Simulation summary

Within LDA, the Y-Ni-Al-Ga compound YNiAlGa (Cmc2_1) (remark: doubtful: it includes the strain energy of another functional's geometry) is found to have an energy of mixing from YNiGa2 and YNiAl2 in the Cmcm structure of -2.288 meV/atom.

Within LDA, Y2Ni2AlGa3 (Cm) (remark: doubtful: it includes the strain energy of another functional's geometry) is found to have an energy of mixing from YNiGa2 and YNiAl2 in the Cmcm structure of -1.652 meV/atom.